Computed values

## amorphous Si2N2O surface terminated with 1.7 NH2, 3.4 OH and 3.4 NH groups per nm², reaction O-H* + RuCp2 → O-Ru(C5H5)* + CpH (RuCp2 = bis(cyclopentadienyl)ruthenium), surface cell area 1.18 nm²
r2SCAN+rVV10 results
remark: one patch of a glass that a learned potential made; the slab has a lower form
zero-point correction to the transition-state energy (relative to the separated reactants): -0.07 eV

## amorphous Al2O3 surface bearing 7.2 OH groups per nm², reaction O-H* + Si3H8 → O-SiH2(SiH3)* + SiH4, surface cell area 1.11 nm²
r2SCAN+rVV10 results
remark: one patch of a glass that a learned potential made; other bonds change too; the slab has a lower form
zero-point correction to the transition-state energy (relative to the separated reactants): 0.03 eV